| Crystal | Space group | Case | observed | Method | Result |
|---|---|---|---|---|---|
| YScIn2N4 | P-42m | - | - | GGA-PBEsol | energy of formation -0.78 eV/atom |
| AlSbO4 | Cmcm | on the lattice of AlAsO4 | - | HSE | computed band gap 3.38 eV |
| LaSc2H3At6 | Cm | on the lattice of LaSc2F3At6 | - | HSE06+D3(BJ) | computed band gap 2.70 eV |
| Ag2 Sc3 | P-3m1, #164 | - | - | GGA-PBEsol | elastic constant C33 128.6 GPa; elastic constant C44 30.71 GPa; Drude plasma energy (mean over directions) 2.926 eV; Drude plasma energy (in the basal plane) 2.896 eV; Drude plasma energy (along c) 2.987 eV; resistivity times mean free path, ρλ (mean over directions) 14.58 10⁻¹⁶ Ω m² |
| Au2 Ge1 Pd2 Si3 Sr2 | C2, #5 | - | - | GAM | volume 19.8 Å³/atom |
| Mg1 O3 Si1 | R32, #155 | - | Mg1 O3 Si1 (enstatite, Pbca): band gap = 8.8 eV (300 K, normal-incidence specular reflectance) | r²SCAN | computed band gap 6.11 eV |
| S2 Si1 | Pnnm, #58 | - | - | MS1 | computed smallest direct gap 1.671 eV |
| Cu4 Sb2 Sr1 | R-3m, #166 | - | - | DFT-LDA | lowest optical phonon at the zone centre (negative if imaginary) 39.20 cm⁻¹ |